Computed values

PBE0-D3(BJ)//ωB97X-D3(BJ) gives the gas-phase dissociative electron attachment e⁻ + Ti(OMe)3(OSiMe3) → Ti(OMe)2(OSiMe3) + OCH3⁻ (remark: not checked against measurements) an Eth (thermochemical, 0 K) of 2.51 eV.

r2SCAN on HSE06 geometries gives an Os-on-Si substitution (Os_{Si}) in 4H-SiC (4H polytype, charge -1, spin 1/2, on the hexagonal site of Si, about Cs symmetry, nucleus: Si with 4 C at 1.87 to 1.90 Å, 3.09 Å from the atom with the most spin) an atomic spin population (Voronoi partitioning) of 0.036 electrons.

RPBE//rev-vdW-DF2 predicts that the elementary step IrO(cod)(ads) → IrO(ads) + cod(ads) on Ir(100) (cod: 1,5-cyclooctadiene) (remark: this method puts whole depositions too far uphill) has a reaction energy at infinite separation of the adsorbed species of -0.57 eV.

r2SCAN-D4/SMD//B3LYP-D4 gives the edge-site Si(OH)F-Si bond of a Si10 cluster model of H-terminated Si(100), oxidized in water by a H2O2 + HF mixture (multi-step oxidation pathway, 3 extra explicit waters, 1 mol L⁻¹ pre-associated etchant) (remark: this method missed its lab check; the change with temperature is unreliable) a log10 of the reaction rate per bond in 1/s from the Eyring equation at 80 °C with the preassociated etchant complex at 1 M of 4.5.

ωB97M-V//ωB97X-D3(BJ) gives gaseous Ir(OH)4F2 (remark: strong spin-orbit coupling is left out) a spin-state splitting ΔEDQ = E(doublet) − E(quartet) of 5.8 kJ/mol.

HSE06 ΔSCF on r2SCAN+rVV10 geometries gives a Ru atom (bonded to 4 O, and to O of the surface) of intact adsorbed RuO4 on clean h-La2O3(0001) surface (coverage = 0.83/nm2) (remark: its lab check passed, but had no case like this; its calibration, in a metal, may not carry over; a little less sure, as it converged slowly; functionals disagree widely; less sure for a transition metal in a compound) a Ru 3d5/2 core-level binding energy (CLBE, from the surface's pre-adsorption vacuum level, aligned to one measured peak) of 292.21 eV.

r2SCAN+rVV10 predicts that polar orthorhombic ZrO2 (space group Pca2_1) with 3.12% of the cations replaced by Y and 1.56% of the anions replaced by Cl (0 GPa, Zr31YO63Cl quasirandom supercell, single configuration, single domain, 1-axis on the long axis, 3-axis on the polarization vector as defined from cubic fluorite) has a clamped-ion piezoelectric coefficient e33 of 0.63 C m⁻², an internal-strain part of the piezoelectric stress constant e33 of -2.32 C m⁻² and a clamped-ion C33 of 411 GPa.

harmonic transition-state theory on RPBE//rev-vdW-DF2 gives H loss from SiH4* to give SiH3* and H* on the Si-terminated (112) facet of tetragonal-phase WSi2 already carrying 14.5 O adatoms per nm² (1.24 nm² surface supercell) (remark: the surface itself rearranges; the layer rearranges into a lower form than its reference; the layer has a lower arrangement that the search missed; the barrier may be too high, as the path starts above the reactants' lowest state; the layer rearranges into a higher form than its reference, and a lower one may exist; may include a further rebuilding of the surface) a log10 of the reverse rate coefficient in s⁻¹ per surface site at 300 °C, for unit coverages of the reacting species of -8.1.

TASK on r2SCAN geometries predicts that germanium (space group Fd-3m) substitutionally doped with beryllium to 3.4×10²⁰ atoms/cm³ (0.781 atomic percent) (periodic neutral impurities, r2SCAN lattice of the undoped host, spin-orbit coupling neglected, conduction band minimum taken at the L point) (remark: not checked against measurements) has a height of the valence-band maximum (VBM) above the Fermi energy of 0.345 eV and a Fermi level position below the conduction band minimum of 1.086 eV.

HSE06 ΔSCF on r2SCAN+rVV10 geometries gives an N atom (bonded to 2 C and Ti; one of 2 alike) of intact adsorbed Ti(NMe2)4 on pristine monoclinic ZrO2(-111) (coverage = 0.75/nm2) (remark: not checked against measurements) a N 1s photoemission binding-energy shift ΔEb from the N site bonded to 2 C and Ti in an isolated TDMAT molecule of -0.43 eV.

HSE06 on r2SCAN geometries predicts that an O atom (bonded to 1 Ga and 2 Zn; 2.94 Å from the defect) at interstitial H (charge -1; as a hydroxyl; nearest metals Zn at 2.4 Å, Ga at 2.4 Å, Zn at 2.5 Å, Zn at 2.6 Å and Ga at 2.6 Å) in amorphous mixed oxide of indium, gallium and zinc in the atomic proportions 1:3:6 (remark: such values missed their lab check; a learned potential made the glass; metals trap two of the electrons, and in HSE06 such forms are almost never as stable as charge +1; includes a lasting rearrangement of the glass) has a ¹⁷O quadrupole coupling constant (C_Q) of 4.67 MHz.

HISS + one-dimensional multiphonon theory with HSE06 coupling gives an Os-on-Mg substitution (Os_{Mg}) in periclase (MgO) (total magnetization (μB): 0 for q = 0, 1 for q = -1) (remark: such values missed their lab check badly, and real capture can be far faster) a σn(T = 300 K) for direct multiphonon capture of an electron at a defect of charge 0 of 4e-18 cm².

DD-r2SCAN predicts that the Ca–vacancy complex (Ca_{Al}–V_{O}) in α-Al2O3 in R-3c (ground-state structure at each charge state q) (remark: not checked against measurements) has a trap level Et − Ev (+/0) of 5.03 eV, a d(ET − EV)/dp, +1/0 level of -4 meV/GPa and a shift per unit pressure of the (+1/0) trap depth measured from the conduction band edge, EC − ET of 54 meV/GPa.

HSE06 on r2SCAN geometries gives a Zn atom (bonded to 5 O; to 4 O without the defect; 3.02 Å from the defect) at an O vacancy (charge +2; the missing O was bonded to 2 In and 2 Zn; nearest metals In at 2.2 Å, Zn at 2.3 Å, Zn at 2.5 Å, In at 2.7 Å and Zn at 2.9 Å) in amorphous In-Zn mixed oxide with a molar In-to-Zn ratio of 1:1 (remark: such values missed their lab check; a learned potential made the glass; includes a lasting rearrangement of the glass) a ⁶⁷Zn NMR quadrupolar coupling parameter C_Q of -20.7 MHz.

DFT (r2SCAN) gives Cu on Si's site at the Frank partial of interstitial type in Si in Fd-3m (Burgers vector 1/3⟨111⟩, line along ⟨110⟩, fault plane (111), core structure: 5/7 ring, with every atom fourfold, one defect per 15.4 Å of line) a nearest-neighbor distance of Cu at the dislocation core, charge state -1 of 2.34 angstrom, a Loewdin partial charge of the copper atom at the dislocation core, for overall defect charge -1 of 0.72 e, a distance of the lowest-energy site from the dislocation core centre, charge state -1 of 2.2 angstrom and a Voronoi excess volume, before segregation, of its most favourable core site at charge -1 of 5.0 %.

ωB97X-D3(BJ) predicts that the gas-phase reaction Ru(cyclo[CHCHCHCHN])(EtCp) + Si(OH)3(Si(OH)3) → Ru(Si(OH)3)(EtCp) + Si(OH)3(cyclo[NCHCHCHCH]) (second reactant: a molecular model of an oxygen vacancy, which is an Si-Si bond; surface modeled: silica) (remark: another of the model's groups binds in the highest saddle, which may lie too low) has an entropy of the singlet transition state relative to the separated reactants at 298 K and 1 bar of -231.9 J/(mol K) and a ZPE contribution to ΔH‡ relative to the separated reactants on the singlet surface of 9.2 kJ/mol.

r2SCAN+rVV10//rev-vdW-DF2 predicts that the reaction MoCp2* + O* → Mo(cyclo[CCHCHCHCH])(Cp)* + OH* on Mo(111) (remark: this method puts whole depositions too far uphill; an adsorbate's ring lies on the surface, and has nearly left its metal) has a reaction energy at infinite separation of the adsorbed species of 0.22 eV.

HSE06 (relaxed in HSE06) + transition-state theory with r2SCAN prefactors predicts that interstitial H in amorphous In-Ga-Zn oxide (In:Ga:Zn = 5:1:6) (mean over sites) (remark: a learned potential made the glass; not checked against measurements; leaves out hops that are too fast for the theory, which lowers the mean) has a lg(k/s⁻¹) of the lowest-barrier H⁺ hop to a different O at 400 °C, charge state +1 of 8.9.

r2SCAN with half a core hole gives an O atom (neighbours Ga at 1.83 Å (which has 4 O), Ga at 2.07 Å (5 O), In at 2.26 Å (6 O), In at 2.45 Å (6 O)) in amorphous In-Ga-Zn oxide (In:Ga:Zn = 4:1:1) (defect-free, quenched sample 6, 1 eV broadening, energy scale calibrated to ZnO's measured peak) (remark: such values missed their lab check; a learned potential made the glass) an O K-edge XANES onset energy at σ = 0.25 Mb of 532.24 eV, an O K-edge XAS intensity-weighted average energy (IWAE, 528–548 eV) of 538.67 eV, an O K-edge XAS peak position (1st of 3 peaks) of 535.2 eV, an O K-edge absorption peak energy (2nd of 3 peaks) of 538.9 eV and an energy of the 3rd of 3 absorption maxima at the oxygen K edge of 541.3 eV.

rev-vdW-DF2 predicts that AlH(CH3) on chlorine-covered, Al-terminated θ-CuAl2(001) (Cl coverage 9.6 nm⁻²) (1.46 nm² surface supercell) (remark: the surface itself rearranges; an adsorbed state may be short-lived; the layer has a lower arrangement that the search missed; may include a further rebuilding of the surface) has a change in surface work function after adsorption of -0.23 eV and an upper end of the adsorbate's harmonic vibrational spectrum of 3034 cm⁻¹.

LAK on r2SCAN geometries predicts that F-43m InP containing 6.1×10²⁰ cm⁻³ of N_P defects (3.12% of P sites) (periodically arranged neutral impurities, cell dimensions from r2SCAN+rVV10 for the undoped crystal, no spin-orbit interaction) (remark: not checked against measurements) has a ΔEV on doping (host-core aligned) of -0.021 eV, a remaining spectral weight at the top of the valence band of 97 %, an atom-projected weight of N at the valence band edge EV of 1.5 %, a dopant-induced CB edge shift (host-core reference) of -0.475 eV, a spectral weight retained by the conduction band edge of 64 % and a percentage contribution of nitrogen to the conduction band minimum (CBM) of 5.0 %.

r2SCAN+rVV10//rev-vdW-DF2 gives dissociation of adsorbed Si2H6 into 2 adsorbed SiH3 on Rh(211) at a Cl precoverage of 5.6 nm⁻² (1.07 nm² surface supercell) (remark: the same calculation in rev-vdW-DF2 missed its lab check on clean surfaces' barriers; an adsorbed state may be short-lived; the path may rise further; only an estimate, as no saddle converged; the slab's lower magnetic state isn't used; the top lies below the separated reactants or products) a reverse activation energy relative to the separately adsorbed products of 4.81 eV.

DFT (r2SCAN) predicts that a Ga atom (bonded to 4 O; 3.88 Å from the defect) at interstitial H (charge -1; as a hydroxyl; nearest metals Zn at 2.5 Å, Ga at 2.7 Å, In at 2.7 Å, Zn at 2.7 Å and In at 2.9 Å) in amorphous mixed oxide of indium, gallium and zinc in the atomic proportions 3:1:1 (remark: such values missed their lab check; a learned potential made the glass; it may ionize in a larger cell; metals trap two of the electrons, and in HSE06 such forms are almost never as stable as charge +1) has a ⁷¹Ga QCC (C_Q) of -12.9 MHz and an EFG asymmetry parameter η of 0.89.

r2SCAN ΔSCF on r2SCAN+rVV10 geometries predicts that a C atom (in C2H5O; bonded to 3 H and C) of the adsorbed product of the step OH* + EtOH → OEt* + H2O on hydroxyl-covered wurtzite-type ZnO(0001) bearing 5.6 bridge-bonded OH groups per square nanometer (coverage = 0.92/nm2) (remark: the slab has an unscreened polarization field; the slab's own field lowers the top's lines by roughly 0.2 eV against the substrate's; the product may have lower forms) has a C 1s core-level binding energy (CLBE, from the surface's pre-adsorption vacuum level, aligned to one measured peak) of 288.84 eV.